Calculated properties

In4GaAlAs6 in Cm by PET-OMAD-S (machine-learned potential) => Debye temperature ΘD from the average sound velocity 255.8 K
Sr2SeS in P4/mmm by DFT (PBE) => Debye temperature ΘD from the average sound velocity 288.9 K
CuAgIn2Se4 in I-4 by PET-OMAD-S (machine-learned potential) => Debye temperature ΘD from the average sound velocity 186.9 K
Y2TaNbO8 in P-1 by MACE-MPA-0 (machine-learned potential) => Debye temperature ΘD from the average sound velocity 517.1 K
LaWB4 in Cmmm by PET-MAD-S 1.6 (machine-learned potential) => Debye temperature ΘD from the average sound velocity 614.6 K
Zn3CdTe4 in P-43m by DFT-LDA => Debye temperature ΘD from the average sound velocity 211.5 K
Cd4SO3 in Pm-3m by MACE-MPA-0 (machine-learned potential) => Debye temperature ΘD from the average sound velocity 321.4 K
Mg3ZnO4 in Pm-3m by MACE-MPA-0 (machine-learned potential) => Debye temperature ΘD from the average sound velocity 744.5 K
NaLiTaNbO6 in R3 by MACE-MPA-0 (machine-learned potential) => Debye temperature ΘD from the average sound velocity 460.5 K
Ga2Sc3InN6 in Cm by PET-OMAD-S (machine-learned potential) => Debye temperature ΘD from the average sound velocity 654.4 K
Al2NP in R-3m by DFT (PBEsol) => Debye temperature ΘD from the average sound velocity 554.2 K
IrNi2Pt2Al5 in Cm by MACE-MPA-0 (machine-learned potential) => Debye temperature ΘD from the average sound velocity 357.4 K
K4Ag2AsP in Amm2 by PET-OMAD-S (machine-learned potential) => Debye temperature ΘD from the average sound velocity 206.0 K
Cd3Al2SnO8 in Cm by MACE-MPA-0 (machine-learned potential) => Debye temperature ΘD from the average sound velocity 375.9 K
zinc-blende SiGe by PW91 => Debye temperature ΘD from the average sound velocity 449.6 K
VNiSi in F-43m by DFT (PBE) => Debye temperature ΘD from the average sound velocity 502.5 K
Zn4Zr2SiGeN8 in P1 by PET-MAD-S 1.6+D3(BJ) (machine-learned potential) => Debye temperature ΘD from the average sound velocity 513.4 K
ScAlN2 in P4/mmm by MACE-MPA-0 (machine-learned potential) => Debye temperature ΘD from the average sound velocity 931.0 K
Cd4TeSSe2 in Cm by MACE-MPA-0+D3(BJ) (machine-learned potential) => Debye temperature ΘD from the average sound velocity 162.3 K
HfTa2NbC4 in C2/m by DFT (PBEsol) => Debye temperature ΘD from the average sound velocity 614.8 K
BaSrTiSnO6 in I-4 by r2SCAN meta-GGA => Debye temperature ΘD from the average sound velocity 568.4 K
CsKCd2Cl6 in Fm-3m by revPBE+D3(BJ) => Debye temperature ΘD from the average sound velocity 230.1 K
Si6GeC3Sn2 in Cm by PET-OMat-S (machine-learned potential) => Debye temperature ΘD from the average sound velocity 430.7 K
Cd3SSeTe in Cm by DFT (PBE) => Debye temperature ΘD from the average sound velocity 181.3 K
ScGaTa2O8 in Cm by SevenNet-0 (machine-learned potential) => Debye temperature ΘD from the average sound velocity 350.6 K
Ag4Br3Cl in Pm-3m by GFN1-xTB (tight binding) => Debye temperature ΘD from the average sound velocity 147.2 K
In5GaAs6 in Cm by PET-OMat-S (machine-learned potential) => Debye temperature ΘD from the average sound velocity 243.4 K
Ga2AlAs2Sb in I-4m2 by DFT (PBE) => Debye temperature ΘD from the average sound velocity 306.2 K
InGa2P2As in Imm2 by PET-OMat-S (machine-learned potential) => Debye temperature ΘD from the average sound velocity 330.4 K
Zr2BC in R-3m by AM05 => Debye temperature ΘD from the average sound velocity 599.5 K
ScInGe2O7 in C2 by DFT (PBE) => Debye temperature ΘD from the average sound velocity 458.0 K
SnPbSi6C4Ge4 in Pm by PET-MAD-S 1.6 (machine-learned potential) => Debye temperature ΘD from the average sound velocity 423.8 K